DFT results

BEEF-vdW predicts that InAu2Fe in Pmmm (+1.5% strain applied along the [100] axis) has a density of states within about 0.4 eV of the Fermi level of 0.613 states/eV per atom and a largest spin moment on one atom of 2.596 μB. revTPSS predicts that VMo2NbO8 in P2/m has a density of states within about 0.4 eV of the Fermi level of 0.571 states/eV per atom. DFT-r2SCAN predicts that ordered PdTe0.5Se0.5S in P1 (under biaxial strain of +1% in the (001) plane, other dimensions fixed) has a theoretical smallest direct gap of 0.699 eV. DFT-r2SCAN predicts that Ag2GeSTe2 in Cmc21 has a lattice constant a of 13.19 Å, a lattice constant b of 7.394 Å, a lattice constant c of 6.864 Å, a density of 5.710 g/cm³, a mean distance to the nearest neighbour of 2.471 Å and a shortest distance from Ag to its first shell of neighbours of 2.546 Å. DFT-HSE06 gives PdCoAs in P4/nmm (remark: doubtful: it includes the strain energy of another functional's geometry) an energy of formation of -0.3 eV per atom. vdW-DF-C09 gives LiVRhTl in F-43m (on the lattice of LiTaRhTl) a bulk modulus of 104 GPa. DD-RSH-CAM gives Cs2SnCl5Br in I4mm a theoretical smallest direct gap of 5.292 eV. DFT-r2SCAN gives SnFeAg2S4 in Fmm2 (biaxially strained by +1% in the (001) plane) a largest spin moment on one atom of 3.300 μB.